Compound	System	Method	Rise of the SiF (at 113.59 fs) [Å]	Rise of the SiF (at 139.74 fs) [Å]
Cl-passivated Si(111) (one Cl per top-layer Si) after substitution of F for Cl at 0.9 nm⁻²	recoil ejection of SiF from the surface, kick along the outward normal to the group SiF as a whole, which has 3 Si-Si bonds to the surface and whose Si lies 2.07 Å below the highest atom, 1.15 nm² cell at 0 K, one trajectory after a recoil of 7.732 eV	r²SCAN molecular dynamics	3.54	4.03